DFT results

At the optB86b-vdW level, a 2D sheet of I2 La2 Pb1 [No. 164] (number of layers: 2) shows a conduction band minimum below the vacuum level of 4.24 eV.
According to r2SCAN meta-GGA, Ca1 Ge1 O3 (112̄0) [No. 148] (film 10.3 angstroms in thickness) has a conduction band minimum below the vacuum level of 2.68 eV.